{"formula": "ordered Ta0.25Nb0.75O2", "sg": "Pmmm", "xc": "DFT (PBEsol)", "formation energy [eV/atom]": -2.66}
{"formula": "MgSn3O4", "sg": "Pmm2", "xc": "PBE+D3(BJ)", "formation energy [eV/atom]": -1.56}